Computed values

WC run on CaPt3B (P4mm) finished: density of states within about 0.2 eV of the Fermi energy = 0.337 states/eV per atom
r2SCAN run on LaFe2Ge (P63/mmc) finished: density of states within about 0.2 eV of the Fermi energy = 0.739 states/eV per atom, spin polarization ratio near the Fermi energy = -47.48 %, maximum local spin moment = 2.568 μB
HSE06 run on HfCoIn5 (P4/mmm) finished: density of states within about 0.2 eV of the Fermi energy = 0.380 states/eV per atom, Hill shear modulus = 34.90 GPa, Young's modulus (Voigt–Reuss–Hill average) = 92.78 GPa, C11 = 148.2 GPa, C12 = 45.06 GPa, C13 = 72.14 GPa
PBEsol+SOC run on HfMnCoPt (Pmmm) finished: density of states within about 0.2 eV of the Fermi energy = 0.633 states/eV per atom, maximum local spin moment = 3.064 μB, maximum absolute local orbital moment = 0.044 μB
HSE06 run on IrGe (Pnma) finished: density of states within about 0.2 eV of the Fermi energy = 0.394 states/eV per atom
r2SCAN run on Sc3Ir2Cd3 (P-62m) finished: density of states within about 0.2 eV of the Fermi energy = 0.603 states/eV per atom, Hill shear modulus = 41.55 GPa, Young's modulus (Voigt–Reuss–Hill average) = 110.2 GPa, C11 = 165.1 GPa, C12 = 90.76 GPa, C13 = 71.18 GPa
AM05 run on Fe3Al4 (I4/mmm) finished: density of states within about 0.2 eV of the Fermi energy = 0.467 states/eV per atom, spin polarization ratio near the Fermi energy = 26.31 %, maximum local spin moment = 1.977 μB
HISS run on CoCu4Ag4 (I4/mmm) (remark: not the ground state) finished: density of states within about 0.2 eV of the Fermi energy = 0.208 states/eV per atom, spin polarization ratio near the Fermi energy = -5.47 %, maximum local spin moment = 1.999 μB
PBEsol run on PtPdSi (Amm2), +3% uniaxial strain along [100] finished: density of states within about 0.2 eV of the Fermi energy = 0.223 states/eV per atom, E_strained − E_unstrained = 2.767 meV per atom, uniaxial stress (tension positive) = 2.196 GPa
PBEsol run on CoNiCuAl2 (P3m1), at 9 GPa finished: density of states within about 0.2 eV of the Fermi energy = 0.540 states/eV per atom
PBEsol run on SmMnGe (P4/nmm) finished: density of states within about 0.2 eV of the Fermi energy = 3.354 states/eV per atom, spin polarization ratio near the Fermi energy = 66.55 %, maximum local spin moment = 5.486 μB
HSE06 run on TiWCo5Pt (Pmm2) finished: density of states within about 0.2 eV of the Fermi energy = 0.468 states/eV per atom, Hill shear modulus = 159.8 GPa, Young's modulus (Voigt–Reuss–Hill average) = 402.3 GPa, Poisson's ratio from the Hill-averaged bulk and shear moduli = 0.259, polycrystalline longitudinal sound velocity = 6.197 km/s, speed of sound (shear waves, polycrystal) = 3.535 km/s